First-principles data

formula & space group & method & result \\
\hline
Zr6AgO & P-1 & r2SCAN meta-GGA & states at the Fermi level per eV per atom of its element (Zr 4d) 0.94; states at the Fermi level per eV per atom of its element (Ag 4d) 0.13; states at the Fermi level per eV per atom of its element (O 2p) 0.034 \\
cubic intermetallic MgHfRhZn & F$\bar{4}$3m, cubic & r2SCAN meta-GGA & states at the Fermi level per eV per atom of its element (Hf 5d) 1.17; states at the Fermi level per eV per atom of its element (Rh 4d) 0.41; states at the Fermi level per eV per atom of its element (Zn 3d) 0.023 \\